Calculated properties

[r²SCAN] (1 0 1)-oriented BiNbO4 surface in I41/a, tetragonal, 9.6 Å film: electron affinity χ = 2.7 eV